Calculated properties

According to DFT-r2SCAN, C4HfNNb4 (I4/mmm, no. 139) has a bulk resistivity at room temperature of 36.6 uOhm cm.
At the Eliashberg theory (on r²SCAN's linear response, with PBEsol's spin-orbit correction) level, RhBi3 (Pnma) shows an intrinsic coherence length ξ0 (r²SCAN, SOC-corrected where applicable) of 115 nm, an electron–phonon coupling constant times mean square phonon energy (r2SCAN, including any spin–orbit correction) of 68 meV² and a logarithmic average phonon frequency ω_log in r2SCAN, including any spin-orbit correction of 6.9 meV.
At the r²SCAN+rVV10 level, Te3Th2 (Pnma, no. 62) shows a magnetization M of 0.00 μ_B/atom.
According to DFT-r2SCAN, Ba3Be4Si4B4O21 (P21) has an optical permittivity ε_opt of 2.99, a lowest optical phonon frequency at Γ of 68 1/cm, a wavenumber of the highest vibrational mode at the Brillouin zone center with TO–LO splitting of 1219 1/cm and an average frequency ω_avg of the polar lattice vibrations of 139 1/cm.
At the r²SCAN+rVV10 with the gap of HSE06, with independent particles level, AsCuSe2 (Pnma, no. 62) (gap: HSE06, wavelength: 2000, height: 310) shows a largest principal refractive index at 2000 nm of 4.58.
At the DFT-HSE06 level, O5P2 (Fdd2, no. 43) shows a computed E_gap of 7.63 eV. Experiment gives O5P2 (amorphous) an optical gap of 8.6 eV (UV absorption edge).
According to r²SCAN+rVV10, the (221) surface of In2BrCl2 (P4/mmm) (remark: perhaps lowered by a distortion) has a γ_surf of 0.05 J m-2.
At the DFT-r2SCAN level, Cs8KYZr3Sb8 (C2) shows a computed E_gap of 0.81 eV.